Simulation summary

With DFT-PBE, we obtain for CeOs2B2 (space group Fddd) a volume of 15 Å³/atom.
Calculations on Li7DyS5 (space group P2/m, No. 10) with DFT-r2SCAN yield a volume of 17 Å³/atom.
Calculations on KAgMnO3 (space group P2_1/m, No. 11) with r2SCAN+U yield a volume of 16 Å³/atom.
With DFT-HSE06, we obtain for CsAgRe2O8 (space group P-3m1, No. 164) an energy of formation of -1.6 eV/atom.